Calculated properties

* the reaction CHNH* → HCN* + H* on Si-terminated C49-TiSi2(021) (axes a < c < b): rev-vdW-DF2 (remark: this method missed its lab check) transition-state energy relative to the adsorbed reactant 0.81 eV
* the reaction CH2C* → CHC* + H* on Ru(0001): optB88-vdW//rev-vdW-DF2 (remark: the same calculation in rev-vdW-DF2 missed its lab check) transition-state energy relative to the adsorbed reactant 0.94 eV
* breakdown of CHCCH already adsorbed on molybdenum (321) into CHC* and CH*: r2SCAN+rVV10//rev-vdW-DF2 (remark: the same calculation in rev-vdW-DF2 missed its lab check) transition-state energy relative to the adsorbed reactant 0.73 eV
* H-transfer step from adsorbed CHC(C)OH to the Rh(211) surface, CHC(C)OH* → CHC(C)O* + H*: optB88-vdW//rev-vdW-DF2 (remark: the same calculation in rev-vdW-DF2 missed its lab check) transition-state energy relative to the adsorbed reactant 0.78 eV
* cleavage of fluorine from surface-bound MoF3, with MoF2 and F both staying adsorbed, on tetragonal MoSi2(112) terminated by silicon: rev-vdW-DF2 (remark: this method missed its lab check; further bonds break past the saddle) transition-state energy relative to the adsorbed reactant 0.06 eV
* CH3CH(CH)CH3* dissociation to CH3CH(C)CH3* + H* on the (110) face of the γ phase of TiAl, Al-terminated: r2SCAN+rVV10//rev-vdW-DF2 (remark: the same calculation in rev-vdW-DF2 missed its lab check; the slab's lower magnetic state isn't used) transition-state energy relative to the adsorbed reactant 0.41 eV
* reaction Hf(N(CH3)2)3N* → Hf(N(CH3)2)3* + N* on Hf/N-terminated HfN(100): rev-vdW-DF2 (remark: this method missed its lab check; the program warned about an electronic state) transition-state energy relative to the adsorbed reactant 2.95 eV
* O-transfer step from adsorbed CH2C(O)CH2O to the Cu(111) surface, CH2C(O)CH2O* → CH2C(CH2)O* + O*: optB88-vdW//rev-vdW-DF2 (remark: the same calculation in rev-vdW-DF2 missed its lab check) transition-state energy relative to the adsorbed reactant 1.01 eV
* reaction AlCpCl2* → AlCpCl* + Cl* on Al-terminated RuAl(100): RPBE//rev-vdW-DF2 transition-state energy relative to the adsorbed reactant 0.37 eV, energy of the activated complex relative to the reactant in the gas phase -0.87 eV
* the reaction Ir(acac)(CO)2* → Ir(CO)2* + acac* on Ir(111) precovered with 1.2 acac per nm², 1.61 nm² cell, acac: acetylacetonate: RPBE//rev-vdW-DF2 (remark: the saddle has no imaginary mode on a rigid slab; DFT didn't follow the whole path) transition-state energy relative to the adsorbed reactant 1.49 eV, energy of the activated complex relative to the reactant in the gas phase 1.16 eV, ΔΔE_TS (covered − clean, each vs. gas phase) 0.66 eV
* CH3OH(a) → CH3(a) + OH(a) at the Si-terminated CoSi2(111) surface: rev-vdW-DF2 (remark: this method missed its lab check) transition-state energy relative to the adsorbed reactant 1.13 eV, energy of the activated complex relative to the reactant in the gas phase 0.58 eV
* the reaction CH2CCHC* → CHCCHC* + H* on Ni/Si-terminated NiSi(010) (axes b < a < c): rev-vdW-DF2 (remark: this method missed its lab check; the surface itself rearranges) transition-state energy relative to the adsorbed reactant 1.20 eV